DFT results

With transition-state theory with Eckart tunneling on PW6B95-D3(BJ)//ωB97X-D3(BJ), we obtain for the gas-phase reaction HfCl4 + B(OH)(OSiH3)2 → Hf(OB(OSiH3)2)Cl3 + HCl (second reactant: a molecular model of boron's hydroxyl; surface modeled: silica) (remark: not checked against measurements; another of the model's groups binds in the highest saddle, which may lie too low) a log10 of the rate constant in cm³ molecule⁻¹ s⁻¹ (100 °C, high-pressure limit) of -16.0, a log10 of the rate constant in cm³ molecule⁻¹ s⁻¹ (200 °C, high-pressure limit) of -15.9, a log10 of the rate constant in cm³ molecule⁻¹ s⁻¹ (300 °C, high-pressure limit) of -15.8 and a log10 of the rate constant in cm³ molecule⁻¹ s⁻¹ (400 °C, high-pressure limit) of -15.7.
With PBEsol on rescaled r2SCAN geometries, we obtain for (111) cleavage through a layer of substitutional Y on Cu sites in Cu (Fm-3m, no. 225) (Γ_Y = 4.52 nm⁻² (1 per 4 primitive 2D cells), cell charge q = 0, cleaved between atomic planes spaced by 2.06 Å) (remark: the same calculation in r2SCAN missed its lab check) a change in the relaxed work of separation per Y atom (its segregation energy from the crystal to the new surface, negative if it embrittles) of -2.07 eV and a relative change in the relaxed work of separation (from the pure crystal's) of -45.8 %.
With optB88-vdW//rev-vdW-DF2, we obtain for SiCl2I2 adspecies on the Si termination of C54 TiSi2(111) (remark: the same calculation in rev-vdW-DF2 missed its lab check) an adsorption energy (negative if bound) of -0.69 eV and a formation energy (against HCl(g), SiH4(g), HI(g) and H2(g)) of -3.64 eV.
With r2SCAN ΔSCF on r2SCAN+rVV10 geometries, we obtain for a Cl atom (in ClW; bonded to W) of reacted WCl5 (split into ClW (on Mo) and 4 × Cl (on Mo)) on clean Mo(110) (θ = 0.89 nm⁻²) (remark: its lab check passed, but had no case like this; other products may be lower; a charge-transfer final state, so the main line may lie higher) a core-level Cl 2p3/2 binding energy (from the Fermi level, calibrated to one measured line) of 198.36 eV.
With rev-vdW-DF2, we obtain for an ordered monolayer of the thiol C11H24OS (R-SH → RS* + H*, R = 11-hydroxyundecyl, H* on a surface anion) on clean anatase TiO2(101) surface (3.45 molecules/nm², 2 per cell) (remark: this kind of calculation missed its lab check; such tilts were far too large; protons moved, so the layer isn't quite the equation's product) a mean tilt of the tails from the surface normal of 50.5 degrees.
Calculations on the fragmentation of surface-bound SiI into adsorbed I and Si atoms on the Ni-terminated (100) facet of δ-Ni2Si (Miller indices for b < a < c) with harmonic transition-state theory on optB88-vdW//rev-vdW-DF2 (remark: the same calculation in rev-vdW-DF2 missed its lab check on barriers; a bond is so stretched that an adsorbate may be little more than its pieces) yield a log10 of the forward rate constant in s⁻¹ (200 °C) of 10.3, a log10 of the forward rate constant in s⁻¹ (300 °C) of 10.6 and a log10 of the forward rate constant in s⁻¹ (400 °C) of 10.9.
With r2SCAN with HSE06 band edges, we obtain for the As interstitial in rutile GeO2 (remark: a lower state may be missing; the guest may have taken a host atom's site; a further charge may be stable) a highest stable charge of 5 e.
Calculations on an In atom (bonded to 5 O at 2.04 to 2.28 Å) in amorphous In-Ga-Zn oxide (In:Ga:Zn = 2:2:1) (defect-free, quenched sample 4) with HSE06 on r2SCAN geometries (remark: such values missed their lab check, which had only other elements; a learned potential made the glass) yield a quadrupole coupling C_Q of ¹¹⁵In of -231 MHz.
With ωB97M-V/SMD//B3LYP-D4 with no outer waters, we obtain for the aqueous species PO4³⁻ (four-coordinate tetrahedral, total spin 0) an intrinsic atomic orbital charge on P of 2.13 e and a mean intrinsic atomic orbital charge per oxo ligand of -1.28 e.
Calculations on the aqueous oxidation of the Ge-Si bond of GeHF2-SiH3 (a cluster model of SiGe) by peracetic acid (3 further explicit waters, etchant at 1 mol/L, an alternative to the lowest path found, multistep oxidation) with r2SCAN-D4/SMD//B3LYP-D4 (remark: this method missed its lab check; ωB97M-V's barriers for Ge and SiGe are far above those from measured etch rates) yield a Gibbs energy barrier at 25 °C (largest rise from the reactants or any minimum reached first) of 72.5 kJ/mol.
Calculations on the gas-phase ion-pair formation e⁻ + SiHI → SiH⁺ + I⁻ + e⁻ with PBE0-D3(BJ)//ωB97X-D3(BJ) (remark: not checked against measurements) yield a thermochemical threshold energy at 0 K of 8.16 eV.
With transition-state theory on rev-vdW-DF2//r2SCAN+rVV10, we obtain for the reaction HfCl4 → HfCl3* + Cl* at a full inhibitor layer of butylphosphonic acid (bound by BuPO3H2 + OH* → PC4H10O3* + H2O; 5.6 per nm²) on Cu2O(100) with 5.6 bridging OH/nm² (model of native copper oxide) (surface cell area 1.43 nm², p = 10 Pa) (remark: not checked against measurements; a surface atom is drawn up, over an unknown barrier; from a constrained structure, not a true saddle; with estimated vibrations) a log10 of the rate constant of the reaction from the adsorbed state in s⁻¹ (250 °C) of -46.8.
With ωB97M-V//r2SCAN+rVV10, we obtain for the reaction O-H* + Ru(acac)2(CO)2 → O-Ru(acac)(CO)2* + Hacac (Ru(acac)2(CO)2 = bis(acetylacetonato)dicarbonylruthenium) on amorphous WO3 with 4.1 OH per nm² (a model of tungsten's native oxide) (1.46 nm² cell) (remark: r2SCAN+rVV10 missed its lab check on barriers; a higher saddle may lie on the way; one patch of a glass that a learned potential made; the saddle covers only part of the step) a transition-state energy (relative to the separated reactants) of -0.66 eV.
Calculations on a defect pair of a Ti atom occupying a Si lattice site and a vacant Si site in 4H-SiC (4H polytype, charge -3, spin 1/2, on the hexagonal site of Si and the quasi-cubic site of Si, about C1 symmetry, nucleus: C with 4 Si at 1.88 to 1.91 Å, 2.92 Å from the atom with the most spin) with HSE06 hybrid DFT yield an isotropic ¹³C hyperfine coupling a of 18.1 MHz, an axial ¹³C hyperfine coupling b (A∥ = a + 2b) of 3.62 MHz, a net spin on the atom (in its Voronoi cell) of 0.034 electrons, a net s spin on the atom (in its PAW sphere) of 0.003 electrons and a net p spin on the atom (in its PAW sphere) of 0.018 electrons.
With G0W0 from r2SCAN + r2SCAN relaxation energies, we obtain for W on Y's site in rhombohedral YOF (R-3m) (remark: spin-orbit coupling matters here, and is left out; less sure for a partly filled d or f shell; the host's gap may be too narrow; not converged with the cell's size; not checked against measurements) a transition level above valence band (+3/+2) of 3.00 eV.
Calculations on a Ga atom (bonded to 4 O; 3.71 Å from the defect) at interstitial H (charge -1; as H on metal; nearest metals In at 1.8 Å, In at 1.9 Å, Zn at 2.6 Å, Ga at 2.8 Å and In at 3.4 Å) in low-density a-InGaZnO4 (ρ = 5.24 g/cm³) with r2SCAN meta-GGA (remark: such values missed their lab check; a learned potential made the glass; usually not the lowest form at this charge; includes a lasting rearrangement of the glass; the sign means little, as η is near 1) yield a quadrupole coupling C_Q of ⁷¹Ga of -12.5 MHz and a field-gradient asymmetry η of 0.91.
Calculations on the gas-phase dissociative ionization e⁻ + FeCpMe(CO) → FeMe(CO)⁺ + Cp + 2 e⁻ with B2GP-PLYP-D3(BJ)//ωB97X-D3(BJ) (remark: not checked against measurements) yield a thermochemical threshold energy at 0 K of 10.55 eV.
Calculations on the reaction Si3H8* → SiH3SiH2* + SiH3* on Mo/Si-terminated tetragonal MoSi2(110) with RPBE//rev-vdW-DF2 (remark: an adsorbate has partly split; it probably has a faster way to split) yield an activation barrier from the adsorbed reactant of 0.15 eV.
Calculations on the 180° domain wall on (010) in polar orthorhombic (Pca21) HfO2 (with the tetragonal pattern kept and the polar layers shifted by half a cell, strained across the polar axis by 0% along a and -1.5% along b) with r2SCAN+rVV10 (remark: not checked against measurements) yield a calculated band gap (of a single domain, on the supercell's k-mesh) of 5.0 eV, a calculated band gap (with the walls, on the supercell's k-mesh) of 4.9 eV, a valence band edge relative to a single domain's of 0.08 eV and a conduction band edge relative to a single domain's of 0.00 eV.
With rev-vdW-DF2//r2SCAN+rVV10, we obtain for AlMe2Cl adsorbed on a free monolayer of WS2 (intact molecule, surface coverage 0.72 nm^-2) (remark: not checked against measurements) an adsorption energy (against half a free [AlMe2Cl]2 molecule) of 0.11 eV.
With LAK ΔSCF on r2SCAN geometries, we obtain for an O atom (neighbours Ga at 1.83 Å (which has 4 O), Ga at 2.01 Å (5 O), In at 2.24 Å (5 O); 3.27 Å from the defect) at an O vacancy (charge 0; the missing O was bonded to 2 In and 2 Ga; nearest metals In at 2.0 Å, In at 2.0 Å, Ga at 2.1 Å, Ga at 2.5 Å and Ga at 3.1 Å) in a-InGaO (In:Ga = 1:5) (remark: not checked against measurements; a learned potential made the glass) a core-level O 1s binding-energy shift (relative to its element's mean in the defect-free film) of -0.62 eV.
With LAK ΔSCF on r2SCAN geometries, we obtain for a Ga atom (neighbours O at 1.81, 1.87, 1.93 and 1.98 Å; H at 1.83 Å; nearest metal In at 3.01 Å; 1.83 Å from the defect) at an O vacancy holding one H (charge +1; as H on metal; the missing O was bonded to 1 In, 1 Ga and 2 Zn; nearest metals Ga at 1.8 Å, Zn at 2.0 Å, In at 2.1 Å, Zn at 2.7 Å and Zn at 3.0 Å) in amorphous indium gallium zinc oxide with an atomic ratio of In:Ga:Zn = 5:1:6 (remark: not checked against measurements; a learned potential made the glass; without the cell's charged background, about 0.2 eV higher per unit of positive charge) a core-level Ga 2p binding-energy shift (relative to its element's mean in the defect-free film) of 0.20 eV.
Calculations on a Zn atom (bonded to 4 O at 1.92 to 2.09 Å) in a-GaZnO (Ga:Zn = 2:1) (no defects, quench #1) with LAK on r2SCAN geometries (remark: such values missed their lab check; a learned potential made the glass) yield a quadrupole coupling C_Q of ⁶⁷Zn of 25.5 MHz.
Calculations on the reaction Ti(NMe2)4 → Ti(NMe2)3* + NMe2* (Ti(NMe2)4 = tetrakis(dimethylamido)titanium) at a full inhibitor layer of acetic acid (bound by AcOH → C2H3O2* + ½ H2; 7.6 per nm²), less one molecule per cell, on bare Ru(0001) (1.57 nm² cell) with optB88-vdW//r2SCAN+rVV10 (remark: not checked against measurements; a surface atom is drawn up, over an unknown barrier; from a constrained structure, not a true saddle) yield a transition-state energy (relative to the separated reactants) of 5.28 eV, an activation barrier (from the adsorbed state) of 6.04 eV and a shift of the transition-state energy by the inhibitor (inhibited less uninhibited surface, each at its best site) of 7.56 eV.